V3CrFe2 (#123) by r2SCAN meta-GGA → absorption cross section per unit volume of a small sphere in water from 400 to 700 nm 9.1 μm²/μm³, absorption cross section per unit volume of a small sphere in water from 700 to 1350 nm 5.0 μm²/μm³
ScZrCoCu (#216) by r2SCAN meta-GGA → absorption cross section per unit volume of a small sphere in water from 400 to 700 nm 18 μm²/μm³, absorption cross section per unit volume of a small sphere in water from 700 to 1350 nm 7.3 μm²/μm³